DFT results

1. the reaction CH3CH2CH2CH* → CH3CH2CH2C* + H* on Ru(10-11): RPBE//rev-vdW-DF2 (remark: not checked against measurements) ΔE<sub>rxn</sub> (species adsorbed separately) -0.73 eV
2. (110) surface of molybdenum carrying 0.9 F per nm² on the terrace, etch step *MoO2 + *F → MoO2F(g) (the Mo is an adatom, and takes F from the terrace), simulation cell with a 1.12 nm² cross-section parallel to the surface: RPBE//r2SCAN+rVV10 (remark: not checked against measurements) reaction energy with the products still adsorbed 0.24 eV, reaction energy to the adsorbed product in its lowest form found -0.38 eV